Simulation summary

| Compound | Space group | Theory | States at the Fermi level [per eV per atom] |
|---|---|---|---|
| hexagonal Zr4AlC2Bi | P-6m2 | r²SCAN | 0.27 |
| orthorhombic KEuZnTe3 | Cmcm | r2SCAN+rVV10 | 0.54 |
| tetragonal MoRh5Ga4 | P4/mmm | r²SCAN | 0.43 |
| monoclinic PdAu2Sb4 | C2/m | r²SCAN | 0.48 |